crystal & case & theory & remark & result \\
\hline
CHCCHCCHCHO adsorbed on Ru(0001) & - & r2SCAN+rVV10//rev-vdW-DF2 & the same calculation in rev-vdW-DF2 missed its lab check & adsorbate binding energy (negative = attractive) -7.12 eV; E$_f$ [CH$_4$(g)/H$_2$O(g)/H$_2$(g) reference] 5.79 eV \\
CF2 adsorbed on bare Rh(111) & coverage 1.01 per nm², intact & rev-vdW-DF2 & the same calculation in r2SCAN+rVV10 missed its lab check & electronic adsorption energy ΔE$_{ads}$, exothermic negative -2.72 eV \\
SiH2(NEt2)2 adsorbed on hydroxylated rutile SnO2(110), with 4.7 terminal OH and 4.7 bridging OH per nm² & coverage 0.58 × 10¹⁴ cm⁻², molecular state & r2SCAN+rVV10 & not checked against measurements; the gap nearly closes, so it's sensitive to the cell and method; depends on the slab's thickness; at best metastable, as a reacted form is lower in r2SCAN+rVV10 & electronic adsorption energy ΔE$_{ads}$, exothermic negative -0.88 eV \\
SF$_4$ adsorbed on hydroxylated α-cristobalite SiO$_2$(101) with 4.9 single Si–OH groups per nm² & coverage 0.61 × 10¹⁴ cm⁻², molecular state & HSE06-D3//r2SCAN+rVV10 & the same calculation in r2SCAN+rVV10 missed its lab check & electronic adsorption energy ΔE$_{ads}$, exothermic negative -0.49 eV \\
IF$_5$ on the bare copper (111) surface & coverage 1.14 × 10¹⁴ cm⁻², molecular state & rev-vdW-DF2 & the same calculation in r2SCAN+rVV10 missed its lab check; partly dissociated, with a bond stretched by over 18% & electronic adsorption energy ΔE$_{ads}$, exothermic negative -2.34 eV \\
acetylacetone (enol) adsorbed on 4H-SiC(0001), with one OH on each top Si atom & coverage 1.02 × 10¹⁴ cm⁻², molecular state & ωB97M-V//r2SCAN+rVV10 & not checked against measurements; an idealized termination & electronic adsorption energy ΔE$_{ads}$, exothermic negative -0.69 eV \\
trisilylamine adsorbed on W(110), with half a layer of O in threefold hollows (2×1) & coverage 0.88 × 10¹⁴ cm⁻², molecular state & vdW-DF2 & not checked against measurements; at best metastable, as a reacted form is lower in r2SCAN+rVV10 & electronic adsorption energy ΔE$_{ads}$, exothermic negative -0.63 eV \\
SiMe3(NHSiMe3) adsorbed on bare monoclinic ZrO2(-111) & coverage 0.75 × 10¹⁴ cm⁻², molecular state & HSE06-D3//r2SCAN+rVV10 & not checked against measurements; at best metastable, as a reacted form is lower in r2SCAN+rVV10 & electronic adsorption energy ΔE$_{ads}$, exothermic negative -1.66 eV \\
AlEt3 adsorbed on hydroxylated monoclinic HfO2(-111), with 2.3 terminal OH and 2.3 bridging OH per nm² & coverage 0.76 × 10¹⁴ cm⁻², molecular state & HSE06-D3//r2SCAN+rVV10 & not checked against measurements; counts from the monomer, though the vapour can be largely dimers; a bond of the surface opens & electronic adsorption energy ΔE$_{ads}$, exothermic negative -2.37 eV \\
MeOH adsorbed on Ge(100)-(2×1), with one OH and one H on each dimer, and every OH on the same side of the row & coverage 0.78 × 10¹⁴ cm⁻², molecular state & RPBE-D3//r2SCAN+rVV10 & not checked against measurements & electronic adsorption energy ΔE$_{ads}$, exothermic negative -0.65 eV \\
TaCl$_4$ adsorbed on the nitrogen-terminated (10$\bar{1}$1) face of epsilon-phase TaN & - & optB88-vdW//rev-vdW-DF2 & the same calculation in rev-vdW-DF2 missed its lab check & adsorbate binding energy (negative = attractive) -5.17 eV; formation energy E$_f$ with respect to solid tantalum and gaseous HCl and H$_2$ -7.74 eV \\
SiH3(NMe2) adsorbed on bare α-MoO3(010) & coverage 0.77 × 10¹⁴ cm⁻², molecular state & rev-vdW-DF2//r2SCAN+rVV10 & not checked against measurements; the gap nearly closes, so it's sensitive to the cell and method; at best metastable, as a reacted form is lower in r2SCAN+rVV10 & electronic adsorption energy ΔE$_{ads}$, exothermic negative -0.51 eV \\